Formula	System	Functional	Remark	Result
one CH4 molecule on free-standing monolayer h-BN with a triangular nine-atom hole (six B and three N) whose 9 rim atoms each carry one H	at the maximum of the minimum-energy path through the sheet	HSE06-D3(BJ) on r2SCAN+rVV10 geometries	-	calculated electronic bandgap at the Gamma point (periodic sheet, 96 atoms) 5.43 eV
one H2 molecule on free-standing monolayer 1H-MoS2 with one Mo vacancy	at the equilibrium physisorption geometry	r2SCAN+rVV10	the molecule can also react with the sheet	calculated electronic bandgap at the Gamma point (periodic sheet, 80 atoms) 0.49 eV